Q: What does r2SCAN+rVV10 give for bis(ethylcyclopentadienyl)ruthenium adsorbed on a full inhibitor layer of aniline (bound by aniline → aniline*; 3.3 per nm²) on HfO2 (amorphous, 6.7 surface F per nm²) (1.19 nm² periodic slab model) (remark: one patch of a glass that a learned potential made; the slab has a lower form)?
A: The shortest distance from the molecule's H to the surface's F is 2.24 Å, the height of the precursor's Ru above the undisturbed layer's top heavy atom is 1.9 Å and the net Bader charge of the adsorbed molecule is 0.00 e.

Task: estimate the r2SCAN+rVV10 result for (1-ethyl-1,4-cyclohexadiene)(ethylbenzene)ruthenium adsorbed on amorphous Si3N4 with 4.3 × 10¹⁴ F/cm² and 4.3 × 10¹⁴ NH/cm² (1.16 nm² periodic slab model) (remark: crowded by its periodic images; one patch of a glass that a learned potential made; the slab has a lower form).
Answer: shortest distance from the molecule's H to the surface's F 2.28 Å, elongation of the molecule's most stretched Ru-C bond on adsorption 3 % and net Bader charge of the adsorbed molecule 0.03 e